Simulation summary

| formula | case | method | height above the sheet's mid-plane [Å] | Bader charge of Pd [e] | Hirshfeld moment of Pd [μB] | net spin moment [μB] | shortest Pd-S distance [Å] | shortest Pd-Mo distance [Å] |
|---|---|---|---|---|---|---|---|---|
| Pd adatom on monolayer 1H-MoS2 (free-standing, one S vacancy in the upper face) under 6% biaxial tension | at the transition state for passing through | r²SCAN+rVV10 | 0.55 | -0.01 | 0.01 | 0.0 | 2.25 | 2.60 |